Computed values

When MgPtIn2 (Cmcm) is calculated with DFT (r2SCAN), the principal EFG component V_zz at the Pt site is -9.23 ×10²¹ V/m² and the EFG asymmetry parameter η at the Pt site is 0.08.
We ran DFT (r2SCAN) on Sr2RhIr3Sb4 (P-4m2) and found that its principal EFG component V_zz at the Rh site is -1.79 ×10²¹ V/m².
We ran DFT (r2SCAN) on NiPt2 (I4/mmm) and found that its principal EFG component V_zz at the Pt site is 2.21 ×10²¹ V/m² and its EFG asymmetry parameter η at the Pt site is 0.00.
We ran DFT (r2SCAN) on La5IrAg2 (Pbam) and found that its principal EFG component V_zz at the Ir site is 47.5 ×10²¹ V/m², its EFG asymmetry parameter η at the Ir site is 0.01, its unsigned quadrupole coupling constant (QCC) of Ir is 938 MHz and its highest-frequency Ir NQR line is 469 MHz.
We ran DFT (r2SCAN) on LaPd2Au3 (Imm2) and found that its principal EFG component V_zz at the La site is 0.38 ×10²¹ V/m², its unsigned quadrupole coupling constant (QCC) of La is 1.87 MHz and its highest-frequency La NQR line is 0.397 MHz.
We ran DFT (r2SCAN) on Ir3Ga2B (Pmm2) and found that its principal EFG component V_zz at the B site is -0.37 ×10²¹ V/m² and its EFG asymmetry parameter η at the B site is 0.88.
When Cr4AuGaC2 (P-6m2) is calculated with DFT (r2SCAN), the principal EFG component V_zz at the Au site is -18.9 ×10²¹ V/m², the EFG asymmetry parameter η at the Au site is 0.00, the unsigned quadrupole coupling constant (QCC) of Au is 250 MHz and the highest-frequency Au NQR line is 125 MHz.
We ran DFT (r2SCAN) on Y2Pt2Sn (Cmmm) and found that its principal EFG component V_zz at the Pt site is 38.8 ×10²¹ V/m² and its EFG asymmetry parameter η at the Pt site is 0.44.